| Formula | System | Functional | Remark | Smallest r(Cl–Mo) to a substrate atom [Å] | Cl-Mo bond length to surface (max) [Å] | z − z(top heavy atom of the adsorbate-free surface) [Å] |
|---|---|---|---|---|---|---|
| 0.5 ML O(3-fold hollow)/Mo(110)-(2×1) | Cl atom (bonded to 3 Mo of the surface) of reacted HfCl4 (split into Cl3Hf (on Mo and O) and Cl (on Mo)), adsorption density 0.89 nm⁻² | r²SCAN+rVV10 | other products may be lower | 2.48 | 2.66 | 0.9 |